Formula	Space group	Case	Functional	Remark	Result
CuAg6Pd5Sn4	#42	-	BLYP	-	N(E) within ~0.4 eV of EF 0.363 states/eV per atom
MgSc5Pt4	P4/mmm	(101) surface, 9.8 Å film	r2SCAN+SOC	-	workfunction 3.8 eV
Pd6Ge2Sb	#157	substitutional Al impurity at the Sb site, substituted fraction x = 1/6	BEEF-vdW	-	N(E) within ~0.4 eV of EF 0.211 states/eV per atom
Li2PtAl	F-43m	(110) surface, 8.5 Å film	PBEsol	-	E_surf 1.2 J/m²
CaGe2O5	P-1	Hf substituting for Ca, 1 in 4	SCAN+rVV10	doubtful: it includes the strain energy of another functional's geometry	substitution energy 1.6 eV
AgBS2	-	(001)-oriented film, ca. 9 Å thick, in the ordered crystal's own setting, outermost S sites occupied by O	TASK	-	conduction band minimum below the vacuum level 3.7 eV
Ti4AgAl5(110)	#123	slab thickness = 4.0 Å	r2SCAN	-	E_surf 1.7 J/m²
VCoNi2	#123	-	LDA	doubtful: it includes the strain energy of another functional's geometry	E_mix (ref. VCo3 and VNi3, both Pm-3m) -44.98 meV per atom
Nb2W2SeTe7	#156	substitutional Sb impurity at the Te site (site 6 of 7), substituted fraction x = 1/21	rSCAN	-	N(E) within ~0.4 eV of EF 0.514 states/eV per atom
Na2TlFeO4	#10	substitutional Hf impurity at the Tl site, substituted fraction x = 1/4	r2SCAN+rVV10	doubtful	total spin magnetic moment of the cell 0.000 Bohr magnetons; max. atomic spin moment ms 3.955 Bohr magnetons
Fe6Al2B	#189	neutral B-on-Al antisite defect, cell size N_atoms = 27	HSE06	-	N(E) within ~0.4 eV of EF 0.262 states/eV per atom; degree of spin polarisation around EF -47.78 %; total spin magnetic moment of the cell 46.76 Bohr magnetons; max. atomic spin moment ms 2.969 Bohr magnetons
NbIrCu4	#216	neutral Nb-on-Cu antisite defect, cell size N_atoms = 24	HSE06	-	N(E) within ~0.4 eV of EF 0.376 states/eV per atom
Fe2CoPd8	C2/m	-	PBEsol	doubtful	N(E) within ~0.4 eV of EF 0.897 states/eV per atom; degree of spin polarisation around EF -41.74 %
Zr3RuFe2	#123	-	r2SCAN	doubtful	Hill shear modulus 39.98 GPa; E_Hill 108.2 GPa; second-order elastic constant C11 241.5 GPa; second-order elastic constant C12 74.76 GPa; second-order elastic constant C13 65.90 GPa; second-order elastic constant C33 211.1 GPa
delafossite silver aluminum oxide(10-10)	#166	slab thickness = 4.2 Å	AM05	-	workfunction 5.5 eV
BaAuSbSe3	P21/m	P substituting for Sb, 1 in 4	rMS-RPBEl	-	N(E) within ~0.4 eV of EF 0.106 states/eV per atom
Ac2O3	P-3m1	neutral O interstitial, 30-atom cell, Ac-rich	PBEsol	-	E_f 5.8 eV
dinickel germanide	#194	substitutional Sc impurity at the Ge site, substituted fraction x = 1/12	r2SCAN	-	lattice constant a 4.004 angstrom; c lattice constant 5.038 angstrom; average nearest-neighbor distance at the 11-coordinate dopant site 2.595 angstrom; ΔV/V (per-atom volumes) 1.300 %
YMoO3	#62	-	r2SCAN	not the ground state	lattice constant a 5.807 angstrom; lattice constant b 7.836 angstrom; c lattice constant 5.401 angstrom; density 6.293 g cm⁻³; mean nearest-neighbor separation 2.135 angstrom; shortest nearest-neighbor distance 2.108 angstrom
LaAuS2	Pnnm	N substituting for S, 1 in 16	r2SCAN+D4+SOC	doubtful: it includes the strain energy of another functional's geometry	substitution energy 3.2 eV
NiCuC4N4	-	nanosheet	PBEsol	-	lattice constant a 6.914 angstrom; out-of-plane distance between the outermost atoms 0.000 angstrom
rock-salt TiN	Fm-3m	Re substituting for Ti, 1 in 16	r2SCAN	doubtful	substitution energy 5.1 eV
Ta2Rh3(100)	#43	slab thickness = 9.4 Å	HSE06	-	N(E) within ~0.2 eV of EF 0.595 states/eV per atom
HfZr2SeSTe4	#8	-	r2SCAN+D3(BJ)	-	avg. distance from Se to its 3 NNs 2.678 angstrom; avg. distance from S to its 3 NNs 2.559 angstrom
ordered MoS1.5Se0.5	#160	substitutional As impurity at the Se site (site 1 of 2), substituted fraction x = 1/6	rVV10	doubtful: it relaxed to a cell whose proportions differ from the given one's by over 8%	total spin magnetic moment of the cell 0.252 Bohr magnetons; max. atomic spin moment ms 0.046 Bohr magnetons
Mg2Cd3SeTe4(11-20)	#160	slab thickness = 6.8 Å	HSE12	-	conduction band minimum below the vacuum level 3.4 eV
BaMgSiS4	#11	neutral Mg vacancy, 28-atom simulation cell, with respect to the elemental phases	r2SCAN	-	E_f 4.0 eV
titanium disilicide	#153	substitutional Ca impurity at the Ti site, substituted fraction x = 1/9	PET-OMat-S (machine-learned potential)	-	substitution energy 3.0 eV
Hf6MnZn5	Immm	(001) surface, 6.8 Å film	PBEsol	-	N(E) within ~0.2 eV of EF 1.111 states/eV per atom
WTiMo2S8	#156	substitutional Cr impurity at the Mo site (site 1 of 2), substituted fraction x = 1/6	rVV10	-	N(E) within ~0.4 eV of EF 0.168 states/eV per atom
MgIr4	I4/m	(110) surface, 8.6 Å film	r2SCAN	-	N(E) within ~0.2 eV of EF 0.890 states/eV per atom
Hf3TiMo4N4	#107	-	HSE06	-	V/N 13 Å3/atom